Calculated properties

Interstitial Li in zinc-blende GaP (F-43m) (in the lowest form on its migration path) was studied in HSE (remark: not checked against measurements), where its relaxation volume (charge +1, Fermi level at the valence band top) equals 8.4 Å³ and its relaxation volume (charge +1, Fermi level at the conduction band bottom) equals 5.2 Å³.
a free-standing (100) slab of nonpolar orthorhombic (Pbcn) ZrO2 with 6 cation layers (indexed on a 5.0 × 5.6 × 5.2 Å cell, with 1 H2O taken up on each face per 29 Å² cell) was studied in one-shot HSE06 on r2SCAN+rVV10 orbitals and geometries (remark: this method missed its lab check; the Pbcn crystal isn't quite a minimum; sensitive to the arrangement of H; the k-mesh can miss a band edge), where its ionisation energy (from the bulk band edge, mean of both faces) equals 8.00 eV.
interstitial Si inside the layer in free-standing monolayer 2H-MoTe2 was studied in r2SCAN+rVV10, where its most stable charge with Fermi level in mid gap equals 0.00 e.
An O atom (neighbours Ga at 1.85 Å (which has 4 O), Ga at 1.90 Å (4 O), Zn at 2.16 Å (4 O), Ga at 2.17 Å (4 O); 2.48 Å from the defect) at an O vacancy holding one H (charge 0; as H on metal; the missing O was bonded to 2 Ga and 1 Zn; nearest metals Ga at 1.8 Å, Zn at 2.0 Å, Ga at 2.2 Å, Ga at 2.6 Å and Ga at 2.8 Å) in amorphous Ga-Zn-O with Ga:Zn = 5:1 was studied in LAK on r2SCAN geometries (remark: a learned potential made the glass; this form is never the stable one in HSE06), where its net s spin on the atom (in its PAW sphere) equals 0.006 electrons and its net p spin on the atom (in its PAW sphere) equals 0.033 electrons.
Within HSE06 on r2SCAN+rVV10 geometries, (Zn, Zr) co-doped layered hexagonal AlN with 4.17% Zn and 4.17% Zr on the cation sites, layers held flat (stress-free, one quasi-random Al44Zn2Zr2N48 cell) (remark: not checked against measurements) is found to have a highest filled level relative to the wurtzite phase's (aligned at the anions) of 0.88 eV and a lowest empty level relative to the wurtzite phase's (aligned at the anions) of -0.01 eV.
paired Gd_Hf and V_O at the 180° DW on (010) in o-Hf0.5Zr0.5O2 (Pca2_1) (with the tetragonal pattern reversed and the polar layers in register, which is locally Pbca, cations ordered in planes that alternate along c, charge +1, defect at (0, 0, 0) and (0.25, -0.25, -0.25) of the non-polar parent's cell, 3-fold O site, one defect per 53 Å² of wall) was studied in LDA on r2SCAN+rVV10 geometries (remark: not checked against measurements; the defect partly reverses its neighbours; the defect changes its form as the wall passes; the defect's form is only metastable; uncorrected for its images' field, which can attract the wall), where its size of its energy difference between the two domains equals 0.273 eV.
Within transition-state theory on ωB97M-V//r2SCAN+rVV10, the reaction O-H* + RuCp2 → O-Ru(C5H5)* + CpH (RuCp2 = bis(cyclopentadienyl)ruthenium) at a full inhibitor layer of bis(dimethylamino)dimethylsilane (bound by SiMe2(NMe2)2 + H* → SiC4H12N* + C2H7N; 2.1 per nm²) on OH-terminated amorphous SiO2 (4.1 OH nm⁻²) (1.45 nm² cell, gas at 10 Pa) (remark: not checked against measurements; an unconfirmed saddle; one patch of a glass that a learned potential made; the separated products may be too high; the slab has a lower form; with estimated vibrations) is found to have a log10 of the net rate per site in s⁻¹, ignoring competing reactions (150 °C) of -22.5, a log10 of the net rate per site in s⁻¹, ignoring competing reactions (250 °C) of -18.3 and a log10 of the net rate per site in s⁻¹, ignoring competing reactions (350 °C) of -15.5.
A Ga atom (bonded to 4 O; 3.71 Å from the defect) at an O vacancy holding two H (charge +2; as one H on metal and a hydroxyl; the missing O was bonded to 1 Ga and 3 Zn; nearest metals Ga at 1.7 Å, Zn at 2.1 Å, Zn at 2.2 Å, Zn at 2.7 Å and Ga at 3.0 Å) in amorphous In-Ga-Zn oxide (In:Ga:Zn = 1:3:2) was studied in r²SCAN (remark: such values missed their lab check; a learned potential made the glass; includes a lasting rearrangement of the glass), where its quadrupole coupling C_Q of ⁷¹Ga equals 20.2 MHz and its field-gradient asymmetry η equals 0.03.
gaseous GaMe(NMe2)2 (name: bis(dimethylamido)(methyl)gallium) was studied in ωB97M-V without VV10//ωB97X-D3(BJ), where its dipole moment equals 0.22 D.
Within PBEsol ΔSCF on r2SCAN geometries, B on Si's site next to interstitial O in zinc-blende SiGe (F-43m) (an ordered alloy, charge -1, atom: O with 1 Si at 1.60 Å and 1 Ge at 1.81 Å, part of the defect) (remark: such values missed their lab check; one k-point can split like atoms by about 0.3 eV) is found to have a core-level O 1s binding-energy shift (relative to interstitial O at charge 0) of -0.35 eV.
the reaction Mo((CH3)3CN)Cl2* → MoCl2* + (CH3)3CN* on Mo(110) was studied in harmonic transition-state theory on RPBE//rev-vdW-DF2 (remark: a bond is so stretched that an adsorbate may be little more than its pieces), where its log10 of the forward rate constant in s⁻¹ (200 °C) equals 6.4, its log10 of the forward rate constant in s⁻¹ (300 °C) equals 7.5 and its log10 of the forward rate constant in s⁻¹ (400 °C) equals 8.2.
Within r2SCAN+rVV10, Cu_3 cluster on the clean TiN(100) surface (lowest flat-lying form) is found to have a shortest Cu-Cu distance within the cluster of 2.35 Å, a shortest distance to a surface N atom of 1.99 Å, a net Bader charge on the cluster of -0.33 e, a net Hirshfeld spin moment on the cluster of 0.0 μB and an adhesion energy against the free cluster frozen in this shape (positive if bound) of 4.56 eV.
Within LC-ωPBE-D3(BJ)/SMD//B3LYP-D4, the cleavage of the Ge–Si bond by aqueous OH⁻ in the Ge(OH)2F-SiH3 cluster model of SiGe (3 further explicit waters, etchant at 1 mol/L, an alternative to the lowest path found, associative path) (remark: this method missed its lab check; ωB97M-V's barriers for Ge and SiGe are far above those from measured etch rates) is found to have a Gibbs energy barrier at 25 °C (largest rise from the reactants or any minimum reached first) of 126.4 kJ/mol.
Within r²SCAN, Si dangling bond with two Si and one O back bonds near the interface of Si(001) with a HfO2/SiO2 stack (0.5 Å into the Si from interface 4, the lower (001) face of Si against SiO2, total charge 0, reaction: Si-H + H′2 → Si-H′ + HH′) (remark: one path at one site in one model; the reactants have a lower arrangement; the same calculation in HSE06 missed its lab check) is found to have an energy of the initial state relative to the neutral passivated site alone and H2 in the gas of 0.51 eV.
Within HSE, Rh_Pt point defect in suspended monolayer 1T-PtS2 (remark: a hybrid suits the metal reservoir poorly; not checked against measurements) is found to have a formation energy when neutral (from fcc Rh and fcc Pt) of 0.64 eV.
The mean line of the regular Ga atoms inside the In0.5Ga0.5As in a stack of coherently strained In0.5Ga0.5As on InP(001) was studied in PBEsol ΔSCF on HSE06 geometries (remark: one small model of the interface; the alloy is an ordered stand-in), where its difference of the Ga 2p binding energy from that of gaseous GaCl3 (the solid's counted from the valence band maximum of In0.5Ga0.5As, and the gas's from the vacuum level) equals -9.07 eV.
Within ωB97M-V//ωB97X-D3(BJ), the Mo⁻ + F channel of DEA to gaseous MoF (remark: not checked against measurements) is found to have a thermochemical threshold energy at 0 K of 4.24 eV.
N on O's site in HfO2 (P42/nmc) was studied in HSE (remark: a charge may not be stable; the host's gap may be too narrow; not checked against measurements), where its transition level above valence band (+4/+3) equals 1.95 eV and its transition level below conduction band (+4/+3) equals 4.36 eV.
Within CCSD(T)//ωB97X-D3(BJ), electron-impact cracking of IrO2Cl2 gas to IrOCl2⁺ + O + 2e⁻ (remark: not checked against measurements; some of this molecule's thresholds have a large triples correction) is found to have a thermochemical threshold energy at 0 K of 12.77 eV.
The gallium–hydrogen complex (Ga_{Al}–H_{i}) in α-Al2O3 (charge -1, C3 symmetry, local vibrational mode: the highest of 2, mainly a stretch of Ga-H) was studied in HSE06 at r2SCAN's lattice (remark: rough, as the stretch pulls hard on its neighbours), where its harmonic wavenumber equals 2192 cm-1.
the gas-phase reaction SiH2(thf) → SiH2 + THF (thf: tetrahydrofuran) was studied in a collision-limit estimate on r2SCAN-D4//PBE0-D3(BJ) (remark: not checked against measurements), where its log10 of an upper bound on the high-pressure rate constant in s⁻¹ (200 °C) equals 6.4, its log10 of an upper bound on the high-pressure rate constant in s⁻¹ (300 °C) equals 8.3 and its log10 of an upper bound on the high-pressure rate constant in s⁻¹ (400 °C) equals 9.6.
In on W's site in WSi2 (I4/mmm) (rich limits set by the pure elements or spontaneous vacancies, ignoring other compounds) was studied in optB86b-vdW on r2SCAN geometries (remark: not checked against measurements; may not be converged with the cell's size), where its solution energy (W-rich, In from bulk In) equals 5.14 eV and its solution energy (Si-rich, In from bulk In) equals 4.22 eV.
Chromium replacing aluminum (CrAl) in yttrium aluminum nitride YAl3N4 (Cm) (an ordered alloy, on the 2a site with 4 N neighbours at a mean 1.95 Å) was studied in DD-RSH-CAM (remark: less sure for a partly filled d or f shell; a charge may not be stable; this method missed its lab check), where its transition level above valence band (+3/+1) equals 0.25 eV and its transition level below conduction band (+3/+1) equals 4.02 eV.
t-phase HfO2 (space group P42/nmc) with 18.8 cation% Sn (stress-free, one quasi-random Hf26Sn6O64 cell) was studied in r2SCAN+rVV10 (remark: the tetragonal cell is distorted, and is tetragonal only on average), where its mean Born effective charge of Sn equals 4.35 e, its mean Born effective charge of Hf equals 5.19 e and its mean Born effective charge of O equals -2.52 e.